Q: What does r2SCAN+rVV10 give for the reaction O-GaMe2* + O3 → O-GaMe(OOOMe)* (oxidant's insertion; following O-H* + GaMe3 → O-GaMe2* + CH4; the grafted Ga is bonded to one O and one OH of the surface) on alpha-cristobalite SiO$_2$ (101) surface, single silanol coverage 4.9 /nm² (1.63 nm² slab cell) (remark: the saddle covers only a later part of the step; the saddle may be that of another motion)?
A: The Bader charge of reacting Ga (TS) is 1.72 e and the Bader charge of reacting C (TS) is -0.10 e.

Q: What does r2SCAN on r2SCAN+rVV10 geometries give for a Si atom (bonded to H and 3 C) of intact adsorbed SiHMe3 on fluorinated monoclinic HfO$_2$(-111) surface (18.3 F/nm²) (areal coverage of 0.76 per square nanometer) (remark: the surface is metastable, as it has a lower form; a bond of the surface opens)?
A: The Si Bader charge (ground state) is 2.75 e, the Bader charge on core-ionised Si, counting the hole's positive charge is 1.78 e and the extra electrons in the adsorbate's Bader volumes with the core hole relative to the ground state (overestimate of charge transfer) is 0.12.